Within r2SCAN+rVV10, the reaction O-H* + MoCp2H2 → O-MoH(C5H5)2* + H2 (MoCp2H2 = bis(cyclopentadienyl)dihydridomolybdenum) at a full inhibitor layer of bis(dimethylamino)dimethylsilane (bound by SiMe2(NMe2)2 + H* → SiC4H12N* + C2H7N; 2.1 per nm²) on amorphous SiO2 surface with an OH density of 4.1 nm⁻² (lateral cell area: 1.45 nm²) (remark: not checked against measurements; one patch of a glass that a learned potential made; the slab has a lower form) is found to have a ΔE_rxn (separated reactants → adsorbed products) of 0.32 eV.
Within HSE06 on r2SCAN geometries, an O atom (bonded to 1 In, 1 Ga and 2 Zn; 3.48 Å from the defect) at an O vacancy (charge +2; the missing O was bonded to 2 Ga and 1 Zn; nearest metals Ga at 2.5 Å, Ga at 2.9 Å, Zn at 3.0 Å, Ga at 3.6 Å and In at 3.8 Å) in a-InGaZnO4 (low density, 4.75 g/cc) (remark: such values missed their lab check; a learned potential made the glass) is found to have a ¹⁷O C_Q of 3.44 MHz.